Computed values

cubic scandium trialuminide (Al3Sc) [Pm-3m], Mn at the Al position by DFT (PBEsol) (remark: not checked against measurements) -> formation energy relative to that of Mn's most stable site (extreme Al-rich limit, where a native defect costs no energy) 1.23 eV, formation energy relative to that of Mn's most stable site (extreme Sc-rich limit, where a native defect costs no energy) 0.00 eV, formation energy relative to that of Mn's most stable site (chemical potentials midway between their two extremes) 0.00 eV
tetragonal copper dialuminide (CuAl2) [I4/mcm], Mn at the Al position by RPBE (remark: not checked against measurements) -> formation energy relative to that of Mn's most stable site (extreme Cu-rich limit, where a native defect costs no energy) 0.00 eV, formation energy relative to that of Mn's most stable site (extreme Al-rich limit, where a native defect costs no energy) 0.80 eV, formation energy relative to that of Mn's most stable site (chemical potentials midway between their two extremes) 0.24 eV